Computed values

| Formula | Case | Method | Remark | Zr-91 spin-dipolar hyperfine constant A_dip (A∥ = A_iso + 2A_dip) [MHz] |
|---|---|---|---|---|
| m-ZrO2 | O(i) defect, charge +1, spin 1/2, about C1 symmetry, nucleus: Zr with 8 O at 2.10 to 2.30 Å, 2.19 Å from the atom with the most spin | HSE06 | this charge is never the stable one; the isotropic part lacks core polarization | -0.28 |